Computed values

r2SCAN+U predicts that monoclinic Sr2LaCoMnO7 in Cm, No. 8 (remark: without LO-TO splitting) has a highest Γ-point phonon frequency of 614 cm^-1. r2SCAN+U gives NdTiO3 in Pnma a specific heat at constant volume at 298 K of 0.417 J g⁻¹ K⁻¹.